Task: estimate the GGA-PBEsol result for Pb2ZrSnO6 (Pmm2).
Answer: volume 14.1 Å³/atom

Q: What does MACE-MPA-0 (machine-learned potential) give for Sc5In2N7 (R-3m)?
A: The volume is 11.9 Å³/atom.

Task: estimate the revPBE result for TaAl (P4/mmm).
Answer: volume 16.9 Å³/atom

Q: What does r2SCAN+rVV10 give for ordered Si0.5Ge0.5 (Imm2)?
A: The volume is 21.2 Å³/atom.